Relaxed structures from a DFT study of interstitial H at the P core of the Lomer edge dislocation in GaP (F-43m)

They can include metastable forms and reference structures, such as a clean host or a free molecule. Learned potentials proposed many of the starting structures, and made any amorphous part.

The defect in the dipole's cell (Ga280HP280, charge -1), relaxed in r2SCAN:
561
Lattice="19.1433 -19.3605 -1.9294 19.1434 19.3605 1.9258 0 0 15.4207" pbc="T T T"
Ga 19.16 -17.304 -0.014
P 17.364 -15.859 -0.002
P 21.179 -15.909 -0.003
Ga 19.655 -11.762 0
Ga 23.498 -11.79 0.003
Ga 15.905 -11.663 -0.001
Ga 12.148 -11.508 -0.007
P 21.593 -10.378 -0.001
P 25.496 -10.445 0
P 10.209 -10.253 -0.004
P 14.074 -10.253 -0.002
P 17.817 -10.328 -0.001
Ga 8.287 -6.408 -0.001
Ga 12.113 -6.407 -0.002
Ga 15.866 -6.303 -0.002
Ga 19.589 -6.214 -0.002
Ga 23.449 -6.201 -0.002
Ga 27.381 -6.119 -0.003
Ga 31.31 -6.147 0.01
P 10.2 -5.154 -0.001
P 6.452 -5.017 -0.002
P 13.95 -5.018 -0.001
P 17.653 -4.834 -0.002
P 21.466 -4.821 -0.002
P 25.354 -4.765 -0.003
P 33.318 -4.809 0.021
P 29.35 -4.655 -0.004
Ga 8.988 -1.182 -0.001
Ga 11.41 -1.183 -0.001
Ga 5.309 -0.783 -0.004
Ga 15.085 -0.784 -0.002
Ga 1.453 -0.704 -0.005
Ga 18.944 -0.709 -0.002
Ga 22.832 -0.665 -0.002
Ga 35.841 -0.685 0.003
Ga 26.787 -0.571 -0.003
Ga 31.928 -0.577 -0.007
P 18.78 -18.639 1.926
Ga 17.582 -14.503 1.926
Ga 21.392 -14.548 1.925
P 23.404 -13.192 1.925
P 19.541 -13.13 1.926
P 15.836 -12.987 1.926
Ga 10.206 -8.963 1.927
Ga 14.063 -8.961 1.926
Ga 17.819 -8.989 1.926
Ga 21.597 -8.988 1.925
Ga 25.488 -9.014 1.925
P 8.271 -7.701 1.927
P 12.136 -7.697 1.926
P 15.942 -7.618 1.926
P 19.686 -7.582 1.926
P 23.53 -7.604 1.925
P 27.419 -7.557 1.925
Ga 10.2 -3.874 1.926
Ga 6.567 -3.708 1.926
Ga 13.831 -3.709 1.926
Ga 17.461 -3.476 1.926
Ga 21.284 -3.446 1.925
Ga 25.226 -3.366 1.925
Ga 33.476 -3.381 1.925
Ga 29.36 -3.223 1.924
P 8.444 -2.422 1.926
P 11.957 -2.422 1.927
P 4.907 -2.123 1.926
P 15.492 -2.122 1.926
P 19.282 -2.059 1.926
P 23.144 -2.028 1.926
P 35.552 -2.036 1.936
P 27.155 -1.924 1.925
P 31.552 -1.927 1.925
Ga 7.848 1.835 1.926
Ga 12.551 1.837 1.926
Ga 3.876 2.019 1.926
Ga 16.528 2.016 1.926
Ga 20.39 2.063 1.926
Ga 24.177 2.122 1.925
Ga 34.527 2.123 1.922
Ga 27.705 2.577 1.923
Ga 31.005 2.576 1.923
P 10.205 2.987 1.926
P 5.984 3.338 1.927
P 14.424 3.331 1.926
P 18.374 3.442 1.926
P 22.195 3.495 1.926
P 25.761 3.774 1.924
P 32.945 3.778 1.925
P 29.354 4.124 1.924
Ga 8.269 7.419 1.928
Ga 12.146 7.416 1.927
Ga 16.066 7.556 1.926
Ga 19.902 7.592 1.925
Ga 23.65 7.694 1.923
Ga 27.412 7.857 1.923
P 10.206 8.882 1.927
P 14.065 8.9 1.927
P 17.964 8.972 1.925
P 21.738 9.028 1.923
P 25.481 9.104 1.924
Ga 16.105 13.147 1.933
Ga 19.952 13.142 1.929
Ga 23.674 13.062 1.923
P 18.079 14.527 1.925
P 21.886 14.528 1.922
Ga 23.497 -11.791 3.847
P 25.495 -10.446 3.85
Ga 18.263 15.901 3.849
Ga 19.16 -17.304 3.866
P 17.364 -15.859 3.853
P 21.179 -15.909 3.854
Ga 19.655 -11.762 3.852
Ga 15.905 -11.663 3.854
Ga 12.148 -11.508 3.86
P 21.593 -10.378 3.851
P 10.209 -10.253 3.857
P 14.074 -10.253 3.854
P 17.817 -10.328 3.853
Ga 8.289 -6.409 3.854
Ga 12.114 -6.407 3.854
Ga 15.867 -6.303 3.854
Ga 19.589 -6.214 3.853
Ga 23.45 -6.201 3.853
Ga 27.382 -6.121 3.853
Ga 31.322 -6.133 3.852
P 10.201 -5.154 3.854
P 6.454 -5.018 3.854
P 13.95 -5.017 3.854
P 17.653 -4.833 3.853
P 21.467 -4.821 3.853
P 25.356 -4.765 3.853
P 33.342 -4.779 3.852
P 29.353 -4.655 3.853
Ga 8.988 -1.183 3.854
Ga 11.41 -1.183 3.854
Ga 5.309 -0.786 3.855
Ga 15.085 -0.784 3.854
Ga 1.453 -0.714 3.855
Ga 18.944 -0.709 3.853
Ga 22.832 -0.665 3.853
Ga 35.869 -0.674 3.852
Ga 26.786 -0.572 3.853
Ga 31.927 -0.574 3.852
P 7.416 0.52 3.854
P 12.984 0.519 3.854
P 3.508 0.673 3.855
P 16.893 0.67 3.853
P 20.77 0.717 3.853
P 24.658 0.789 3.853
P 34.047 0.79 3.852
P 28.234 1.298 3.853
P 30.475 1.296 3.853
Ga 10.205 4.452 3.854
Ga 6.147 4.72 3.854
Ga 14.263 4.715 3.854
Ga 18.163 4.81 3.853
Ga 21.977 4.856 3.853
Ga 25.662 5.096 3.852
Ga 33.043 5.099 3.852
Ga 29.353 5.37 3.852
P 8.245 5.972 3.854
P 12.166 5.968 3.853
P 16.152 6.157 3.853
P 20.017 6.222 3.853
P 23.724 6.369 3.852
P 27.419 6.576 3.853
P 31.284 6.578 3.852
Ga 10.203 10.321 3.858
Ga 14.072 10.33 3.856
Ga 17.959 10.36 3.856
Ga 21.734 10.365 3.854
Ga 25.486 10.398 3.852
P 16.024 11.738 3.857
P 23.608 11.741 3.851
P 12.131 11.781 3.862
P 19.867 11.766 3.855
Ga 22.078 15.884 3.851
P 20.259 17.302 3.851
P 18.778 -18.631 5.802
Ga 17.585 -14.496 5.779
Ga 21.415 -14.525 5.767
P 23.419 -13.179 5.773
P 19.547 -13.126 5.777
P 15.836 -12.986 5.78
Ga 10.205 -8.959 5.783
Ga 14.065 -8.962 5.782
Ga 17.821 -8.991 5.782
Ga 21.598 -8.99 5.78
Ga 25.486 -9.017 5.779
P 8.27 -7.699 5.783
P 12.138 -7.698 5.782
P 15.944 -7.618 5.782
P 19.687 -7.583 5.781
P 23.53 -7.605 5.78
P 27.418 -7.559 5.78
Ga 10.2 -3.874 5.782
Ga 6.567 -3.708 5.783
Ga 13.831 -3.709 5.782
Ga 17.461 -3.476 5.781
Ga 21.284 -3.446 5.781
Ga 25.226 -3.367 5.781
Ga 33.476 -3.381 5.779
Ga 29.36 -3.223 5.782
P 8.444 -2.422 5.782
P 11.957 -2.422 5.782
P 4.907 -2.123 5.784
P 15.492 -2.122 5.781
P 19.282 -2.059 5.781
P 23.144 -2.028 5.781
P 35.552 -2.036 5.768
P 27.155 -1.924 5.781
P 31.552 -1.927 5.78
Ga 7.848 1.835 5.783
Ga 12.551 1.837 5.782
Ga 3.876 2.019 5.784
Ga 16.528 2.017 5.781
Ga 20.39 2.063 5.781
Ga 24.177 2.122 5.781
Ga 34.527 2.123 5.782
Ga 27.704 2.577 5.782
Ga 31.005 2.577 5.782
P 10.205 2.987 5.782
P 5.984 3.338 5.782
P 14.424 3.331 5.782
P 18.375 3.443 5.781
P 22.195 3.495 5.781
P 25.761 3.774 5.781
P 32.945 3.778 5.779
P 29.354 4.124 5.781
Ga 8.266 7.416 5.781
Ga 12.145 7.412 5.781
Ga 16.066 7.553 5.781
Ga 19.904 7.589 5.781
Ga 23.653 7.692 5.781
Ga 27.413 7.857 5.782
P 10.203 8.875 5.781
P 14.065 8.896 5.782
P 17.966 8.967 5.782
P 21.741 9.023 5.781
P 25.481 9.104 5.781
Ga 16.107 13.147 5.782
Ga 19.96 13.138 5.781
Ga 23.679 13.058 5.78
P 18.085 14.53 5.781
P 21.892 14.525 5.781
Ga 19.226 -17.237 7.713
P 17.381 -15.85 7.698
P 21.225 -15.871 7.691
Ga 19.658 -11.765 7.708
Ga 23.499 -11.791 7.706
Ga 15.908 -11.666 7.711
Ga 12.149 -11.507 7.711
P 21.594 -10.379 7.707
P 25.497 -10.446 7.707
P 10.21 -10.252 7.71
P 14.077 -10.255 7.709
P 17.82 -10.33 7.709
Ga 8.287 -6.407 7.711
Ga 12.113 -6.407 7.71
Ga 15.867 -6.303 7.709
Ga 19.589 -6.215 7.708
Ga 23.45 -6.202 7.708
Ga 27.381 -6.12 7.707
Ga 31.309 -6.148 7.695
P 10.201 -5.154 7.71
P 6.451 -5.016 7.711
P 13.95 -5.017 7.709
P 17.654 -4.834 7.709
P 21.466 -4.821 7.708
P 25.354 -4.766 7.708
P 33.318 -4.809 7.684
P 29.349 -4.656 7.709
Ga 8.988 -1.182 7.71
Ga 11.41 -1.183 7.71
Ga 5.309 -0.783 7.713
Ga 15.085 -0.784 7.709
Ga 1.453 -0.704 7.716
Ga 18.944 -0.709 7.709
Ga 22.832 -0.665 7.708
Ga 35.841 -0.685 7.7
Ga 26.787 -0.571 7.709
Ga 31.928 -0.577 7.712
P 7.418 0.521 7.711
P 12.984 0.519 7.709
P 3.511 0.68 7.713
P 16.893 0.67 7.709
P 20.77 0.717 7.708
P 24.659 0.789 7.708
P 34.042 0.798 7.708
P 28.237 1.297 7.708
P 30.478 1.295 7.708
Ga 10.208 4.454 7.709
Ga 6.154 4.723 7.708
Ga 14.264 4.715 7.71
Ga 18.164 4.81 7.709
Ga 21.979 4.856 7.709
Ga 25.665 5.094 7.711
Ga 33.055 5.079 7.722
Ga 29.357 5.367 7.711
P 8.25 5.974 7.709
P 12.168 5.969 7.71
P 16.153 6.158 7.71
P 20.018 6.222 7.71
P 23.727 6.367 7.71
P 27.423 6.574 7.71
P 31.294 6.566 7.713
Ga 10.202 10.32 7.705
Ga 14.072 10.329 7.707
Ga 17.959 10.36 7.708
Ga 21.733 10.366 7.708
Ga 25.486 10.399 7.709
P 16.024 11.738 7.706
P 23.607 11.742 7.71
P 12.131 11.781 7.701
P 19.867 11.767 7.708
Ga 18.263 15.901 7.713
Ga 22.077 15.884 7.711
P 20.259 17.302 7.711
P 18.844 -18.495 9.637
Ga 17.59 -14.506 9.636
Ga 21.414 -14.529 9.636
P 23.42 -13.181 9.636
P 19.548 -13.129 9.636
P 15.841 -12.991 9.637
Ga 10.204 -8.959 9.637
Ga 14.065 -8.962 9.637
Ga 17.821 -8.991 9.636
Ga 21.598 -8.991 9.636
Ga 25.487 -9.016 9.635
Ga 29.35 -9.034 9.635
P 8.269 -7.699 9.638
P 12.138 -7.697 9.637
P 15.944 -7.619 9.637
P 19.688 -7.584 9.636
P 23.53 -7.605 9.635
P 27.418 -7.558 9.635
Ga 10.198 -3.873 9.637
Ga 6.562 -3.704 9.638
Ga 13.832 -3.709 9.637
Ga 17.46 -3.476 9.636
Ga 21.283 -3.446 9.636
Ga 25.224 -3.367 9.635
Ga 33.429 -3.41 9.595
Ga 29.358 -3.215 9.637
P 8.442 -2.421 9.637
P 11.957 -2.423 9.637
P 4.903 -2.118 9.642
P 15.491 -2.122 9.636
P 19.281 -2.06 9.636
P 35.439 -2.096 9.551
P 23.142 -2.028 9.636
P 27.15 -1.925 9.635
P 31.537 -1.928 9.638
Ga 7.86 1.839 9.637
Ga 12.553 1.837 9.637
Ga 3.896 2.028 9.641
Ga 16.53 2.017 9.636
Ga 20.392 2.063 9.636
Ga 24.182 2.122 9.637
Ga 27.716 2.572 9.642
Ga 31.021 2.568 9.642
P 10.21 2.989 9.637
P 6 3.344 9.636
P 14.426 3.332 9.637
P 18.376 3.442 9.637
P 22.198 3.495 9.637
P 32.977 3.743 9.646
P 25.77 3.77 9.638
P 29.368 4.117 9.637
Ga 8.271 7.419 9.636
Ga 12.147 7.416 9.636
Ga 16.066 7.556 9.637
Ga 19.903 7.592 9.637
Ga 23.65 7.695 9.637
Ga 27.413 7.858 9.637
P 10.207 8.882 9.636
P 14.065 8.901 9.637
P 17.965 8.972 9.638
P 21.738 9.028 9.638
P 25.481 9.104 9.637
Ga 16.105 13.147 9.63
Ga 19.951 13.142 9.633
Ga 23.674 13.062 9.638
P 18.078 14.527 9.638
P 21.886 14.528 9.64
Ga 34.572 2.083 9.671
Ga 19.226 -17.237 11.56
P 17.381 -15.85 11.574
P 21.226 -15.871 11.581
Ga 19.658 -11.765 11.564
Ga 23.499 -11.791 11.565
Ga 15.908 -11.666 11.563
Ga 12.149 -11.507 11.563
P 21.594 -10.379 11.564
P 25.497 -10.446 11.564
P 10.209 -10.252 11.564
P 14.077 -10.255 11.564
P 17.82 -10.33 11.564
Ga 8.285 -6.406 11.565
Ga 12.113 -6.407 11.564
Ga 15.867 -6.303 11.564
Ga 19.589 -6.215 11.563
Ga 23.45 -6.202 11.563
Ga 27.382 -6.119 11.563
Ga 31.321 -6.13 11.563
P 10.199 -5.154 11.565
P 6.449 -5.016 11.565
P 13.95 -5.017 11.564
P 17.653 -4.834 11.564
P 21.466 -4.821 11.563
P 25.354 -4.765 11.563
P 33.325 -4.775 11.563
P 29.349 -4.654 11.563
Ga 8.992 -1.182 11.565
Ga 11.413 -1.184 11.565
Ga 36.076 -0.936 11.562
Ga 5.315 -0.772 11.566
Ga 15.085 -0.784 11.564
Ga 1.424 -0.662 11.566
Ga 18.944 -0.709 11.564
Ga 22.833 -0.665 11.563
Ga 26.79 -0.571 11.563
Ga 32.006 -0.574 11.563
P 7.427 0.525 11.565
P 12.985 0.519 11.565
P 3.524 0.689 11.566
P 16.893 0.67 11.564
P 20.771 0.716 11.564
P 34.214 0.671 11.562
P 24.661 0.788 11.564
P 28.254 1.286 11.563
P 30.506 1.276 11.563
Ga 10.211 4.455 11.565
Ga 6.158 4.724 11.565
Ga 14.265 4.716 11.565
Ga 18.164 4.811 11.564
Ga 21.979 4.856 11.564
Ga 25.665 5.095 11.563
Ga 33.053 5.082 11.563
Ga 29.359 5.367 11.563
P 8.253 5.976 11.565
P 12.169 5.971 11.565
P 16.154 6.159 11.565
P 20.018 6.223 11.564
P 23.726 6.368 11.564
P 27.425 6.573 11.563
P 31.294 6.568 11.563
Ga 14.072 10.336 11.563
Ga 17.955 10.368 11.565
Ga 21.727 10.373 11.565
Ga 25.484 10.401 11.564
P 16.02 11.747 11.564
P 23.605 11.744 11.565
P 12.134 11.791 11.564
P 19.861 11.777 11.566
Ga 18.221 15.94 11.569
Ga 22.061 15.902 11.565
P 20.243 17.318 11.563
P 18.778 -18.631 13.471
Ga 17.585 -14.496 13.493
Ga 21.415 -14.524 13.505
P 23.42 -13.179 13.498
P 19.548 -13.126 13.495
P 15.836 -12.986 13.493
Ga 10.204 -8.959 13.491
Ga 14.064 -8.961 13.491
Ga 17.821 -8.99 13.491
Ga 21.598 -8.99 13.491
Ga 25.487 -9.016 13.492
Ga 29.35 -9.034 13.491
P 8.269 -7.699 13.492
P 12.137 -7.697 13.491
P 15.944 -7.618 13.492
P 19.687 -7.583 13.491
P 23.53 -7.605 13.491
P 27.418 -7.558 13.491
Ga 10.198 -3.874 13.492
Ga 6.562 -3.704 13.492
Ga 13.831 -3.709 13.492
Ga 17.46 -3.476 13.491
Ga 21.283 -3.446 13.491
Ga 25.224 -3.366 13.49
Ga 33.43 -3.41 13.53
Ga 29.358 -3.215 13.488
P 8.442 -2.421 13.492
P 11.957 -2.423 13.493
P 4.903 -2.119 13.489
P 15.491 -2.123 13.492
P 19.281 -2.06 13.491
P 23.142 -2.028 13.491
P 27.151 -1.925 13.491
P 31.537 -1.928 13.487
Ga 7.86 1.839 13.493
Ga 12.553 1.837 13.492
Ga 3.897 2.028 13.49
Ga 16.53 2.017 13.491
Ga 20.392 2.063 13.491
Ga 24.181 2.122 13.491
Ga 34.572 2.082 13.453
Ga 27.716 2.572 13.484
Ga 31.021 2.568 13.483
P 10.211 2.989 13.493
P 6 3.344 13.494
P 14.426 3.332 13.492
P 18.376 3.443 13.492
P 22.198 3.495 13.491
P 32.977 3.743 13.479
P 25.77 3.77 13.489
P 29.368 4.117 13.488
Ga 8.271 7.42 13.493
Ga 12.148 7.418 13.492
Ga 16.066 7.558 13.492
Ga 19.902 7.593 13.491
Ga 23.65 7.695 13.491
Ga 27.413 7.858 13.49
P 10.207 8.883 13.493
P 14.065 8.903 13.492
P 17.964 8.974 13.492
P 21.737 9.028 13.491
P 25.481 9.104 13.49
Ga 23.668 13.067 13.491
Ga 16.095 13.157 13.492
Ga 19.939 13.159 13.492
P 18.059 14.545 13.492
P 21.881 14.534 13.491
H 18.283 17.524 13.491
P 35.44 -2.096 13.574
P 7.418 0.521 15.418
P 12.984 0.519 15.419
P 3.512 0.68 15.418
P 16.893 0.67 15.419
P 20.77 0.716 15.419
P 24.659 0.789 15.419
P 34.042 0.798 15.416
P 28.237 1.297 15.417
P 30.478 1.295 15.417
Ga 10.209 4.455 15.421
Ga 6.155 4.724 15.423
Ga 14.264 4.716 15.419
Ga 18.163 4.811 15.419
Ga 21.978 4.856 15.418
Ga 25.665 5.094 15.416
Ga 33.055 5.079 15.403
Ga 29.357 5.366 15.414
P 8.251 5.976 15.421
P 12.168 5.971 15.42
P 16.153 6.159 15.419
P 20.017 6.223 15.418
P 23.726 6.367 15.417
P 27.423 6.573 15.416
P 31.294 6.566 15.412
Ga 14.072 10.336 15.421
Ga 17.955 10.368 15.419
Ga 21.727 10.373 15.417
Ga 25.484 10.401 15.417
P 16.02 11.747 15.42
P 23.605 11.744 15.417
P 12.134 11.791 15.421
P 19.861 11.777 15.417
Ga 18.222 15.94 15.415
Ga 22.061 15.901 15.418
P 20.243 17.318 15.419
